Mg₂Zn₂STe₃ (Pm, #6), +1.6% biaxial strain in the (001) plane; DFT-PBEsol; hole effective mass (harmonic mean over directions): 0.294 m₀; E_strain: 3.252 meV/atom; average in-plane stress (tensile positive): 1.196 GPa
Ta₂O₅ (Cmmm, #65); SCAN; hole effective mass (harmonic mean over directions): 2.109 m₀
Cd₆S₅Se (P4̄m2, #115); PBE+D3(BJ); hole effective mass (harmonic mean over directions): 0.282 m₀; arithmetic mean of the Voigt and Reuss shear moduli: 15.30 GPa; Young's modulus E in the Hill approximation: 42.16 GPa; elastic tensor component C11: 83.98 GPa; elastic tensor component C12: 37.01 GPa
Al₄TeSeS₂, sheet; DFT (r2SCAN); hole effective mass (harmonic mean over directions): 0.256 m₀
RbKS3 (Cmc21); DFT-PBEsol; hole effective mass (harmonic mean over directions): 2.518 m₀
beta-BiI (C2/m), +3.6% biaxial strain in the (100) plane; rev-vdW-DF2; hole effective mass (harmonic mean over directions): 0.255 m₀
Ba₂ScTaO₆ (Pmm2, #25), +3% uniaxial strain along [100], other dimensions held; DFT-PBE (remark: doubtful); hole effective mass (harmonic mean over directions): 1.778 m₀
ScInO₃ (R3c, #161); LAK; hole effective mass (harmonic mean over directions): 1.998 m₀
Li₄Ti₂SiGeO₁₀ (P4̄m2, #115), +3.6% biaxial strain in the (001) plane; DFT-PBEsol; hole effective mass (harmonic mean over directions): 1.458 m₀; E_strain: 13.51 meV/atom; average in-plane stress (tensile positive): 5.698 GPa
In₃Ga₂AlP₆ (Cm, #8), +2% uniaxial strain along [100]; PBEsol+D3(BJ); hole effective mass (harmonic mean over directions): 0.184 m₀
HfGeO₄ (P4/nbm, #125); DFT-PBE (remark: doubtful); hole effective mass (harmonic mean over directions): 1.983 m₀
10H-ZnS (P6₃mc, #186); DFT (r2SCAN); hole effective mass (harmonic mean over directions): 0.441 m₀ [observed: ZnS (phase not stated): hole mass = 0.58 m_e (300 K, zincblende and wurtzite not distinguished)]
W4S4Se3Te (Pm); rev-vdW-DF2; hole effective mass (harmonic mean over directions): 0.884 m₀
ordered Sn₀.₂₅Si₀.₇₅O₂ (Immm, #71); DFT-PBE; hole effective mass (harmonic mean over directions): 1.397 m₀; arithmetic mean of the Voigt and Reuss shear moduli: 141.9 GPa; Young's modulus E in the Hill approximation: 353.8 GPa
Ba2YNbO6 (Fm-3m), -2% biaxial strain in the (111) plane; DFT (LDA); hole effective mass (harmonic mean over directions): 1.405 m₀
NaLaHfZrO6 (F-43m), on the lattice of NaLaHfTiO6; DFT (r2SCAN) (remark: doubtful); hole effective mass (harmonic mean over directions): 1.384 m₀
InB5N3Sb3 (C2); PBE+D3(BJ); hole effective mass (harmonic mean over directions): 0.204 m₀
ScB₆N₇ (Fmm2, #42), on the lattice of AlB6N7; PBE+D3(BJ); hole effective mass (harmonic mean over directions): 1.345 m₀
CsLuC2O6 (C2/c), -2% uniaxial strain along [100]; DFT-PBEsol (remark: doubtful); hole effective mass (harmonic mean over directions): 2.566 m₀
alpha-Si₃N₄ (P31c, #159), -0.5% uniaxial strain along [0001]; DFT-PBEsol (remark: doubtful); hole effective mass (harmonic mean over directions): 1.357 m₀
Ca₂Mg₄SbBi₃ (Cm, #8); DFT-PBE; hole effective mass (harmonic mean over directions): 0.127 m₀
LuScSi₂O₇ (C2, #5); DFT-PBEsol; hole effective mass (harmonic mean over directions): 3.106 m₀
Cs3FBr2 (P-6m2); DFT (LDA) (remark: doubtful); hole effective mass (harmonic mean over directions): 1.984 m₀
ordered W₀.₇₅Mo₀.₂₅S₂ (Pmm2, #25), -1.5% biaxial strain in the (010) plane, other dimensions held; GFN1-xTB (tight binding); hole effective mass (harmonic mean over directions): 0.776 m₀; E_strain: 5.683 meV/atom; average in-plane stress (tensile positive): -3.658 GPa
chalcopyrite CuAlS2 (I-42d), +4.5% uniaxial strain along [100]; PW91; hole effective mass (harmonic mean over directions): 0.741 m₀ [observed: unstrained CuAlS2 (I-42d): hole mass = 1.1 m_e (single crystal, heavy holes, topmost valence band V1, from exciton translation mass 1.0-1.3, exciton reflectivity analysis)]
h-BN; DFT (LDA) (remark: doubtful); hole effective mass (harmonic mean over directions): 0.894 m₀
W2Mo2S3Se5 (Cm), +1% biaxial strain in the (100) plane; PBE+D3(BJ); hole effective mass (harmonic mean over directions): 0.772 m₀; E_strain: 2.707 meV/atom; average in-plane stress (tensile positive): 2.396 GPa
SiWO₅ (Pm, #6), +1% biaxial strain in the (001) plane; DFT-PBE (remark: doubtful); hole effective mass (harmonic mean over directions): 3.679 m₀
ordered In₀.₂₅Al₀.₇₅As (P4̄3m, #215), +1.5% uniaxial strain along [001]; RPBE; hole effective mass (harmonic mean over directions): 0.190 m₀
3R-MoSSe, +1% biaxial strain in the (0001) plane; GLLB-SC; hole effective mass (harmonic mean over directions): 0.753 m₀
Ga4SeS3 (P3m1); DFT (r2SCAN); hole effective mass (harmonic mean over directions): 0.394 m₀
Li2TiWO6 (R3); PBEsol+U; hole effective mass (harmonic mean over directions): 1.913 m₀